First-principles data

compound & symmetry & system & method & calculated electronic band gap [eV] \\
\hline
SrPt2Zn3 & P6/mmm, hexagonal & +2.25% shear, axes [11-20] and [1-100] & r²SCAN & 0.00 \\
Ca3CoC4 & C2/m, monoclinic & +1% (100) biaxial strain & PBEsol+DMFT & 0.00 \\
TlPd5As & P4/mmm, tetragonal & with the lattice vectors of CdPd5As & HSE06 & 0.00 \\
Cs3AuI2 & I4/mmm & - & HSE06 & 3.41 \\